Computed values

Task: estimate the r2SCAN result for V$_2$W$_5$Mo$_5$ (C2/m, No. 12).
Answer: electronic density of states near the Fermi level (within about 0.4 eV) 0.455 states/eV per atom

Q: What does r2SCAN+rVV10 give for Hg$_3$STe$_2$ (010) (Imm2, No. 44) (slab thickness = 20.1 Å) (remark: doubtful: the gap is so narrow that the bands may be crossed or inverted)?
A: The calculated band gap E$_g$ is 0.11 eV.

Task: estimate the LDA result for SrAg$_2$Bi$_2$ (100) (P4/nmm, No. 129) (slab thickness = 7.1 Å) (remark: doubtful: it includes the strain energy of another functional's geometry).
Answer: surface energy σ 0.73 J m⁻²

Task: estimate the optB88-vdW result for L12-ordered CoPt$_3$.
Answer: electronic density of states near the Fermi level (within about 0.4 eV) 1.361 states/eV per atom, electron spin polarization in an energy window around E$_F$ -43.24 % and largest on-site spin moment 1.870 μB
In the lab, it shows an ordered moment of 1.64 μB (L1_2 ordered, for Co, bulk, chemically ordered, polarized neutron scattering).

Q: What does HSE06 give for RaCd$_2$P$_2$ (11$\bar{2}$0) (P$\bar{3}$m1, No. 164) (slab thickness = 11.0 Å)?
A: The average distance from each atom to its closest neighbor is 2.754 angstrom, the film thickness (nucleus to nucleus) is 9.139 angstrom and the minimum interatomic distance is 2.588 angstrom.

Q: What does PBEsol+DMFT give for an atomically thin sheet of Nb$_2$CSe$_2$ (P$\bar{3}$m1, No. 164) (1 monolayer)?
A: The largest lasting magnetic moment of any d shell in the paramagnetic regime is 0.000 μB, the highest instantaneous on-site magnetic moment of the d electrons is 1.672 μB and the quasiparticle mass enhancement is 1.055.

Task: estimate the BEEF-vdW result for MoRuAl (110) (I4mm, No. 107) (slab thickness = 10.4 Å) (remark: doubtful: it includes the strain energy of another functional's geometry).
Answer: surface energy σ 2.50 J m⁻²

Q: What does PBEsol give for TaNbMo$_2$ (P4/mmm, No. 123)?
A: The cell volume per atom is 16.3 A^3/atom.

Task: estimate the PBEsol result for the (110) surface of Fe5Pt4Pd (P4/mmm) (3.8 Å film).
Answer: average distance from each atom to its closest neighbor 2.544 angstrom, film thickness (nucleus to nucleus) 1.883 angstrom and minimum interatomic distance 2.496 angstrom

Task: estimate the r2SCAN+D3(BJ) result for a F-on-S substitution ($\mathrm{F_{S}}$) (site 1 of 2) in TaS$_2$ (R$\bar{3}$m, No. 166) (substitution level 1/16).
Answer: substitution energy E$_{sub}$ -1.79 eV

Task: estimate the SCAN+rVV10 result for Ba$_3$CaO$_4$ (Pm$\bar{3}$m, No. 221).
Answer: formation energy from the elements -2.87 eV per atom

Task: estimate the PBEsol result for the (10-10) surface of YCoGa (P-62m) (6.0 Å film).
Answer: surface energy σ 1.64 J m⁻²

Q: What does HSE06 give for NbRuGe (11$\bar{2}$0) (P$\bar{6}$m2, No. 187) (slab thickness = 10.6 Å) (remark: doubtful: it includes the strain energy of another functional's geometry)?
A: The surface energy σ is 2.57 J m⁻².

Task: estimate the r2SCAN+D3(BJ) result for a sheet of ZrTi2Se6 (C2/m) (1 layer).
Answer: conduction band minimum below the vacuum level 5.41 eV

Q: What does HSEsol give for the (010) surface of Sc6Zn5Sn (Cmmm) (7.1 Å film) (remark: doubtful: it includes the strain energy of another functional's geometry)?
A: The surface energy σ is 1.59 J m⁻².

Task: estimate the r2SCAN result for Mg3YRhNi7 (Cm).
Answer: electronic density of states near the Fermi level (within about 0.4 eV) 0.888 states/eV per atom